Calculated properties

When NbReS4 in P-6m2 is calculated with rSCAN, the density of electronic states g(E) within roughly 0.2 eV on either side of the Fermi level is 0.697 states/eV per atom.

When Sn2CGe in P-4m2 is calculated with rev-vdW-DF2, the density of electronic states g(E) within roughly 0.2 eV on either side of the Fermi level is 0.194 states/eV per atom and the ⟨v_F⟩ is 3.852 10⁵ m/s.

When Mn2Ag3Ni3 in P-4m2 is calculated with PBE (remark: doubtful), the density of electronic states g(E) within roughly 0.2 eV on either side of the Fermi level is 0.323 states/eV per atom and the spin polarisation of the electronic states near the Fermi level is 17.72 %.

We ran PBEsol on YInGa2N4 in Pmmm (at 5 GPa) (remark: doubtful) and found that its density of electronic states g(E) within roughly 0.2 eV on either side of the Fermi level is 0.116 states/eV per atom.

When Hf4TiN5 in C2/m (+4.5% [010]/[001] shear strain) is calculated with PBE, the density of electronic states g(E) within roughly 0.2 eV on either side of the Fermi level is 0.350 states/eV per atom, the E_strained − E_unstrained is 13.58 meV/atom and the shearing stress (τ) is 8.550 GPa.

When Fe4Pd in I4/mmm is calculated with PBEsol, the density of electronic states g(E) within roughly 0.2 eV on either side of the Fermi level is 0.972 states/eV per atom, the spin polarisation of the electronic states near the Fermi level is -63.01 % and the largest local spin magnetic moment μ_spin is 2.879 μB.

In experiments on Ni (Fm-3m), the shear modulus is 79 GPa (fcc, commercial purity), the Young's modulus is 200 GPa (fcc, 298 K) and the C11 is 246.5 GPa (cubic, single crystal, 298 K). We ran LDA on Ni in Fm-3m and found that its density of electronic states g(E) within roughly 0.2 eV on either side of the Fermi level is 1.687 states/eV per atom, its ⟨v_F⟩ is 2.801 10⁵ m/s, its spin polarisation of the electronic states near the Fermi level is -76.46 %, its Voigt–Reuss–Hill shear modulus is 113.1 GPa, its modulus of elasticity (Hill average) is 295.6 GPa and its elastic stiffness constant C11 is 347.1 GPa.

When Ni2GeSi in Pmn21 ([001] axis strained uniaxially by -2.4%) is calculated with PBE, the density of electronic states g(E) within roughly 0.2 eV on either side of the Fermi level is 0.269 states/eV per atom, the E_strained − E_unstrained is 3.757 meV/atom and the uniaxial stress σ (positive in tension) is -3.512 GPa.

We ran TPSS on Sr2Zr2Bi3Cl3 in Amm2 and found that its density of electronic states g(E) within roughly 0.2 eV on either side of the Fermi level is 0.288 states/eV per atom.

We ran r2SCAN on ZrTi3Si4 in Pm ((001) plane strained biaxially by +1%, remaining dimensions unchanged) and found that its density of electronic states g(E) within roughly 0.2 eV on either side of the Fermi level is 0.285 states/eV per atom, its E_strained − E_unstrained is 3.139 meV/atom and its half-trace of the in-plane stress tensor (compression negative) is 3.531 GPa.

We ran PBE on PtCu5Al2 in R-3m and found that its density of electronic states g(E) within roughly 0.2 eV on either side of the Fermi level is 0.273 states/eV per atom.

We ran r2SCAN on NbTi4N5 in R-3m and found that its density of electronic states g(E) within roughly 0.2 eV on either side of the Fermi level is 0.429 states/eV per atom.

We ran LDA on AgCu2Sn in Fm-3m (+1.5% (111) biaxial strain) and found that its density of electronic states g(E) within roughly 0.2 eV on either side of the Fermi level is 0.233 states/eV per atom and its ⟨v_F⟩ is 11.24 10⁵ m/s.

When Ni4SiTi3 in Pm is calculated with PBEsol (remark: doubtful), the density of electronic states g(E) within roughly 0.2 eV on either side of the Fermi level is 0.523 states/eV per atom.

When GeSiCSn in Pmm2 is calculated with optB86b-vdW, the density of electronic states g(E) within roughly 0.2 eV on either side of the Fermi level is 0.370 states/eV per atom and the ⟨v_F⟩ is 7.169 10⁵ m/s.

We ran PBEsol on Li4NbO4 in I4/m (pressure: 16 GPa) and found that its density of electronic states g(E) within roughly 0.2 eV on either side of the Fermi level is 0.027 states/eV per atom.